Simulation summary

r²SCAN+rVV10 gives C5FeO5 (space group C2/c, monoclinic) (+1% biaxial strain in the (001) plane) (remark: doubtful) a harmonic mean of the directional hole effective masses of 6.172 mₑ.

DFT (r2SCAN) gives ordered Cd0.5Zn0.5Te (space group Pm, monoclinic) a harmonic mean of the directional hole effective masses of 0.263 mₑ.

WC gives KNaO4PTl (space group I-4, tetragonal) (remark: doubtful) a harmonic mean of the directional hole effective masses of 1.260 mₑ.

DFT (LDA) predicts that cubic sodium tantalum oxide (remark: doubtful) has a harmonic mean of the directional hole effective masses of 1.582 mₑ.

rVV10 predicts that CH3Cl3Sn (space group Pnma, orthorhombic) (+2.4% shear strain between [001] and [010]) (remark: doubtful) has a harmonic mean of the directional hole effective masses of 1.356 mₑ.

DFT (r2SCAN) predicts that Al3AuIn2Se8 (space group P-4, tetragonal) (on the lattice of AgAl3In2Se8) has a harmonic mean of the directional hole effective masses of 1.005 mₑ and a median optical transition energy E_med of 5.368 eV.

r²SCAN+D3(BJ) gives C8H9NOS (space group P-1) (at 1.5 GPa) a harmonic mean of the directional hole effective masses of 2.366 mₑ.

DFT-PBEsol predicts that Br2Li4O (space group I4/mmm, tetragonal) has a harmonic mean of the directional hole effective masses of 1.630 mₑ.

DFT-PBEsol predicts that CdPb4S4Se (space group R3m) (on the lattice of MgPb4S4Se) has a harmonic mean of the directional hole effective masses of 0.189 mₑ.

r²SCAN+D3(BJ) predicts that titanium dichloride (space group Fmm2, orthorhombic) (-0.5% biaxial strain in the (010) plane) (remark: doubtful) has a harmonic mean of the directional hole effective masses of 0.881 mₑ.

r²SCAN-L gives C6H16I2N2Pd (space group C2/c, monoclinic) (at 2 GPa) (remark: doubtful) a harmonic mean of the directional hole effective masses of 2.002 mₑ.

MS-PBEl gives B6CaO12Pb2 (space group R-3, rhombohedral) (-2.25% biaxial strain in the (0001) plane) a harmonic mean of the directional hole effective masses of 1.584 mₑ.